Task: estimate the r2SCAN+rVV10 result for GdCl (gadolinium monochloride) (P-3m1).
Answer: net spin moment 0.00 μB/atom

Q: What does vdW-DF-cx give for GeAs4Te7 (P-3m1)?
A: The net spin moment is 0.00 μB/atom.

Task: estimate the r²SCAN result for HfNi3Be2 (Imma).
Answer: net spin moment 0.00 μB/atom

Task: estimate the r2SCAN+U result for CrF2 (Im-3m).
Answer: net spin moment 0.00 μB/atom

Task: estimate the r²SCAN result for TcEuO3 (I4/mcm) (remark: the magnetic order is undecided).
Answer: net spin moment 0.00 μB/atom

Q: What does r2SCAN+rVV10 give for brannerite (Ti2UO6) (remark: the magnetic order is undecided)?
A: The net spin moment is 0.22 μB/atom.

Q: What does r²SCAN give for YPtAs-type PtBaAs?
A: The net spin moment is 0.00 μB/atom.

Task: estimate the r²SCAN result for Fe3GaN (R-3m).
Answer: net spin moment 0.00 μB/atom

Q: What does PBE+U give for VO2 (vanadium dioxide) (Pmn21) (remark: the magnetic order is undecided)?
A: The net spin moment is 0.33 μB/atom.

Q: What does r2SCAN+rVV10 give for BeLiN (P63/mmc)?
A: The net spin moment is 0.00 μB/atom.

Task: estimate the r²SCAN result for YCo4Cu (P-6m2).
Answer: net spin moment 0.98 μB/atom

Task: estimate the r²SCAN result for NiCo3Mn2Si2 (P42/mcm).
Answer: net spin moment 1.33 μB/atom

Task: estimate the r2SCANh result for M'-LuTaO4 (P2/c).
Answer: net spin moment 0.00 μB/atom

Q: What does GGA-PBE give for PdBa2Te2 (Ibam)?
A: The net spin moment is 0.00 μB/atom.

Q: What does GGA-PBE give for Ta2S (P4/nmm)?
A: The net spin moment is 0.00 μB/atom.

Q: What does r2SCAN+U give for V2Sr5Ba2O11 (I4/mmm)?
A: The net spin moment is 0.00 μB/atom.